DFT results

Compound & System & Method & Remark & ε(0/-1) − E$_{VBM}$, Si [eV] \\
\hline
interstitial H atom close to the interface between SiO$_{2}$ and Si(001) (model no. 2) & 1.1 Å into the Si from interface 1, bonded to 2 Si at charge +1, bonded to 1 Si at charge -1 & TASK & one site in one model; a metastable level in HSE06; includes a wider rearrangement of the stack; its depth differs with its charge; the same calculation in HSE06 missed its lab check & 0.61 \\